First-principles data

At the r²SCAN level, substitutional Si on Mo sites at the MoSi2(110)/TiN(111) interface (tetragonal MoSi2, Ti-terminated TiN) (antisite coverage of 1 per 0.71 nm², lattice matching 4:9 (surface cells), θ = 0.1°, ε(TiN) = 0.9%, 0.6%) (remark: not checked against measurements; an idealized interface, with no sites tried inside the TiN; the conductor would break within itself first) shows a fracture-surface segregation energy of an antisite atom in MoSi2, from a bulk substitutional site to the MoSi2 fracture surface, negative if bound of -4.21 eV.